[LDA] CuAu-ordered CuInS2 (space group P-4m2), +1.5% biaxial strain in the (110) plane: strain energy = 2.085 meV/atom, mean biaxial stress (tension positive) = 1.113 GPa
[HSE06] Al2Si2SO5 (space group Cm): theoretical band-gap energy = 5.80 eV
[r2SCAN+rVV10] ZrNiCuAl (space group P-3m1): average volume per atom = 14.8 Å³ per atom
[MS2] InPdRuMg (space group F-43m): N(E) within ~0.2 eV of E_F = 0.385 states/eV per atom, mean Fermi speed = 6.246 10⁵ m/s
[N12] B2NP (space group P3m1): shear sound speed (polycrystalline) = 7.657 km/s, Debye temperature Θ_D from the average sound velocity = 1230 K
[PBEsol] AgBO2 (space group I-42d): C33 = 269.6 GPa, C44 = 94.17 GPa, ν_H = 0.323, v_L (polycrystal) = 6.831 km/s, shear sound speed (polycrystalline) = 3.493 km/s, Debye temperature Θ_D from the average sound velocity = 557.4 K
[r2SCAN] MoZn3 (space group P4/mmm), on the lattice of TaZn3: mean NN distance = 2.686 Å, mean bond length between the Mo site and its 12 nearest neighbours = 2.795 Å
[optB88-vdW] AlLuIn2S6 (space group R3): reciprocal of the direction-averaged inverse hole effective mass = 0.974 m₀
[TASK] Al2AgS3I (space group Cm): CBM effective mass = 0.32 m₀
[vdW-DF-cx] ordered SnS0.8Se0.2 (space group R-3m): ΔH_f = -0.56 eV per atom
[PET-MAD-S 1.6 (machine-learned potential)] AgTeF6 (space group Fm-3m): ΔH_f = -1.84 eV per atom
[r2SCAN] Al3Fe2 (space group I4/mmm): N(E) within ~0.4 eV of E_F = 0.824 states/eV per atom, spin polarization near E_F = -22.73 %, largest single-site spin moment (m_max) = 0.144 Bohr magnetons
[HSE06] Al3BNP3 (space group Cm): a = 11.67 Å, unit-cell parameter b = 3.495 Å, lattice constant c = 6.164 Å, volumetric mass density = 2.657 g/cm^3, mean NN distance = 1.980 Å, conventional unit cell angle β = 98.94 deg
[HISS+SOC] AlCu4W (space group Cmmm): theoretical band-gap energy = 0.00 eV
[PBEsol] rock salt ScSe (space group Fm-3m): theoretical band-gap energy = 0.00 eV
[r2SCAN] MoN (space group P63/mmc): N(E) within ~0.2 eV of E_F = 0.361 states/eV per atom